[SevenNet-l3i5 (machine-learned potential)] Hf2Pt6Sc3Ta (space group Cmmm) (remark: without LO-TO splitting): top optical phonon = 238 cm⁻¹
[GGA-PBEsol] CsSbTe2 (space group R3m): volume = 38 Å³ per atom
[r2SCAN meta-GGA] BaGe2PdSi (space group I4mm), +2.25% (001) biaxial strain, out-of-plane dimension fixed: density of states within about 0.2 eV of the Fermi level = 0.391 states/eV per atom, energy relative to the unstrained cell = 11.19 meV/atom, mean in-plane stress, positive in tension = 3.725 GPa
[mBEEF] InAl4NAs4 (space group Imm2) (remark: doubtful: it includes the strain energy of another functional's geometry): energy of formation = -0.6 eV per atom
[r2SCAN meta-GGA] B3FMg5O9 (space group Cm): hole mass (harmonic mean over directions) = 3.835 m_e
[r2SCAN meta-GGA] F2OSb2Sr2Ti2 (space group I4/mmm), biaxially strained by +1.5% in the (001) plane: density of states within about 0.2 eV of the Fermi level = 0.404 states/eV per atom, energy relative to the unstrained cell = 4.262 meV/atom, mean in-plane stress, positive in tension = 2.349 GPa
[rev-vdW-DF2] S2Sc2Te (space group Immm): computed band gap = 0.6 eV
[GGA-PBEsol] CoCuRhTi (space group Pmmm): orbital moment of the most magnetic element = 0.058 μB
[GGA-PBEsol] Ni4ReY (space group F-43m): volume = 13 Å³ per atom
[HISS] α-O5V2 (space group Pmmn): mean electron mass = 3.23 electron masses
[r²SCAN+D3(BJ)] C18H8S4 (space group P21/c): mean electron mass = 2.06 electron masses
[MACE-MPA-0 (machine-learned potential)] Cu3O4Sr (space group Cmmm) (remark: without LO-TO splitting): top optical phonon = 510 cm⁻¹
[HSE06+D3(BJ)] MoS7TeW3 (space group P3m1): computed band gap = 0.8 eV
[GGA-PBEsol] CoSi2TaZr (space group I-4m2): lattice constant a = 3.768 Å, lattice constant c = 10.94 Å, density = 8.279 g/cm³, mean distance to the nearest neighbour = 2.485 Å
[r2SCAN meta-GGA] In4GaAs5 (space group I-4): energy of formation = -0.4 eV per atom
[r2SCAN meta-GGA] N5O2Ta2Y3 (space group I4/mmm), at 15 GPa: hole mass (harmonic mean over directions) = 0.238 m_e